Computed values

r²SCAN predicts that CaMg$_{5}$ZnCu (C2, no. 5) has an atomic volume of 22.1 Å^3/atom.
MACE-MPA-0 (machine-learned potential) predicts that SnGeTe4 (P-42c) has a Voigt–Reuss–Hill shear modulus of 6.52 GPa, a Young's modulus (Voigt–Reuss–Hill average) of 17.26 GPa, a stiffness matrix element C11 of 18.93 GPa, a stiffness matrix element C12 of 11.81 GPa, a stiffness matrix element C13 of 17.47 GPa and a stiffness matrix element C33 of 29.11 GPa.
HSE06+D3 predicts that ZrTi$_{3}$Se$_{12}$ (Cm, no. 8) (uniaxial [100] strain of -0.5%) has a cell length a of 10.55 Å, a lattice parameter b of 7.182 Å, a cell parameter along the c axis of 10.21 Å, a volumetric mass density of 5.529 g/cm3, a ⟨d$_{NN}$⟩ of 2.456 Å and a shortest Zr–X distance (X in the first shell) of 2.678 Å.
PBEsol gives TaTiCo6 (Pmm2) (+2% biaxial strain in the (001) plane) a magnetic moment of 0.57 Bohr magnetons per atom.
r²SCAN predicts that CaNb$_{2}$S$_{6}$ (C2/m, no. 12) has a compression modulus of 47 GPa.
HSE06 gives BaZn$_{2}$Si (R3m, no. 160) a calculated band gap of 0.00 eV.
PBEsol predicts that KFeSe2 (C2/c) (+1.5% biaxial strain in the (001) plane) has a calculated band gap of 0.30 eV.
MACE-MPA-0 (machine-learned potential) gives Ta$_{7}$Rh$_{6}$ (R$\bar{3}$m, no. 166) (remark: without LO-TO splitting) a highest optical phonon frequency at Γ of 272 1/cm.